{"formula": "zinc-blende GaSb", "case": "Ga_Sb defect, spin state with total moment 1 μB for defect charge -1 and 0 μB for defect charge -2", "xc": "HSE06 hybrid DFT", "remark": "depends on the cell's size; such energies were too low in their lab check", "vertical PL energy, conduction band electron captured by the defect at q = -1 [eV]": 0.45, "Franck-Condon photoionization energy for hole release from charge -1 [eV]": 0.32}
{"formula": "amorphous In-Zn oxide (In:Zn = 1:2)", "case": "In atom (bonded to 4 O and 1 H; to 5 O without the defect; 1.89 Å from the defect) at an O vacancy holding one H (charge +1; as H on metal; the missing O was bonded to 2 In and 1 Zn; nearest metals Zn at 1.8 Å, In at 2.0 Å, In at 2.3 Å, In at 3.2 Å and Zn at 3.5 Å)", "xc": "LAK on r2SCAN geometries", "remark": "such values missed their lab check, which had only other elements; a learned potential made the glass", "¹¹⁵In nuclear quadrupole coupling constant (C_Q) [MHz]": -76}
{"formula": "pristine Pd(111)", "case": "ordered monolayer of the amine C8H19N (R-NH2 → RNH2*, R = octyl)", "xc": "r2SCAN+rVV10 on rev-vdW-DF2 geometries", "remark": "not checked against measurements; r2SCAN+rVV10's magnetism here may be an artefact; a small difference, which magnifies errors", "reaction energy per additional molecule as coverage goes from 3.81 to 4.36 nm⁻² (negative if favourable) [eV]": -0.8, "reaction energy per additional molecule as coverage goes from 4.36 to 5.09 nm⁻² (negative if favourable) [eV]": -0.9}
{"formula": "HfSiO4", "sg": "I41/amd", "case": "Gd on Si's site", "xc": "DD-RSH-CAM", "closest gadolinium–oxygen distance, charge state 0 [Å]": 2.05, "Gd dopant offset from the lattice site at q = 0 [Å]": 0.57, "closest gadolinium–oxygen distance, charge state -1 [Å]": 2.05, "Gd dopant offset from the lattice site at q = -1 [Å]": 0.48}
{"formula": "amorphous oxide with a metal composition of In:Ga:Zn = 2:1:3", "case": "O atom (bonded to 2 In and 1 Ga; to 2 In, 1 Ga and 1 Zn without the defect; 3.06 Å from the defect) at interstitial H (charge -1; as a hydroxyl; nearest metals Zn at 2.5 Å, Ga at 2.7 Å, Zn at 2.7 Å, In at 2.9 Å and In at 2.9 Å)", "xc": "LAK on r2SCAN geometries", "remark": "such values missed their lab check; a learned potential made the glass; it may ionize in a larger cell; metals trap two of the electrons, and in HSE06 such forms are almost never as stable as charge +1; includes a lasting rearrangement of the glass", "¹⁷O QCC (C_Q) [MHz]": 3.95}
{"formula": "amorphous oxide with a metal composition of In:Ga:Zn = 5:1:3", "case": "In atom (neighbours O at 2.03, 2.12, 2.20, 2.22 and 2.25 Å; nearest metal Zn at 3.14 Å; 2.03 Å from the defect) at an O vacancy with one H 2.4 Å away (charge 0; as H on metal; the missing O was bonded to 2 In, 1 Ga and 1 Zn; the metals nearest to the vacant site are In at 2.0 Å, In at 2.0 Å, In at 2.6 Å, In at 3.3 Å and Ga at 3.5 Å)", "xc": "r2SCAN meta-GGA", "remark": "not checked against measurements; a learned potential made the glass; the structure isn't a minimum in HSE06; it may ionize in a larger cell; this method's Ga and In couplings were 30 to 70% too small in two measured radicals; the isotropic part lacks core polarization; this form is never the stable one in HSE06", "isotropic ¹¹⁵In HFCC [MHz]": 933, "¹¹⁵In hyperfine interaction along the principal axis of weakest coupling [MHz]": 899, "middle eigenvalue of the In-115 hyperfine matrix (ordered by magnitude) [MHz]": 903, "A_max(¹¹⁵In) (hyperfine principal value of largest magnitude) [MHz]": 997}
{"formula": "wurtzite GaN", "case": "P_N-Mn_Ga, most favourable atomic arrangement for each defect charge", "xc": "DD-r2SCAN", "remark": "not checked against measurements", "relaxation volume at charge +1, Fermi level at the top of the valence band [Å3]": 12.7, "relaxation volume in charge state +1 with the Fermi level at the conduction band minimum [Å3]": 18.8, "change in formation energy per unit tensile biaxial strain in the (001) plane for charge state +1 with the Fermi level at the valence band maximum [meV/%]": -352, "rate of change of the formation energy with uniaxial-stress tensile strain along [100], q = +1, Fermi energy at the valence band edge, lowest value over orientations [meV/%]": -166, "maximum strain derivative of the defect formation energy over orientations, uniaxial tension along [100], charge state +1, Fermi level at the VBM [meV/%]": -95}
{"formula": "intermetallic CoAl", "sg": "Pm-3m", "case": "compressed along the [110] axis, cell otherwise free to relax", "xc": "RPBE", "true compressive stress at 0.8% compression [GPa]": 2.19, "true compressive stress at 2% compression [GPa]": 5.47, "true compressive stress at 4% compression [GPa]": 10.9, "true compressive stress at 6% compression [GPa]": 16.1, "true compressive stress at 8% compression [GPa]": 20.6, "true compressive stress at 10% compression [GPa]": 23.8}
{"formula": "bare Cu(110)", "case": "ordered monolayer of the carboxylic acid C11H5F17O2 (R-COOH → RCOO* + ½ H2, R = 1H,1H,2H,2H-perfluorodecyl), 2.79 molecules per nm², 1 per cell", "xc": "optB88-vdW on rev-vdW-DF2 geometries", "remark": "not checked against measurements; noisy by about 0.05 eV", "work function of the bare surface [eV]": 4.77}
{"formula": "H2O* + F* -> HF* + OH* on Ir (100)", "xc": "harmonic transition-state theory on RPBE//rev-vdW-DF2", "remark": "a lower minimum than the products' lies just after the saddle", "log10 of the reverse rate coefficient in s⁻¹ per surface site at 300 °C, for unit coverages of the reacting species": 9.4}
{"formula": "wurtzite CdS (P6₃mc) containing 1.2×10²¹ cm⁻³ of In on the Cd site (6.25% substitution)", "case": "without spin-orbit coupling, r2SCAN+rVV10 cell size and shape kept as before doping, periodically spaced neutral dopants", "xc": "HSE06 on r2SCAN geometries", "remark": "not checked against measurements", "VBM shift upon doping, with host-core alignment [eV]": -0.051, "unfolded weight at the valence band edge Ev [%]": 93, "proportion of the VBM wavefunction residing on In [%]": 0.3, "CBM energy of the doped crystal relative to the pristine CBM, after alignment at the host cores [eV]": -0.333, "conduction-band-edge spectral weight after doping [%]": 84, "indium character of the conduction band edge [%]": 15}
{"formula": "theta-Al2O3", "sg": "C2/m", "case": "F on O's site next to Mg on Al's site, charge -1, spin 1/2, on the O site with 3 Al at a mean 1.83 Å and the Al site with 6 O at a mean 1.93 Å, about C1 symmetry, nucleus: O with 3 Al at 1.77 to 1.80 Å, 1.77 Å from the atom with the most spin", "xc": "r2SCAN on HSE06 geometries", "remark": "this charge is never the stable one", "CQ(¹⁷O) [MHz]": 2.81, "site spin magnetisation (Voronoi-cell integration) [electrons]": 0.089}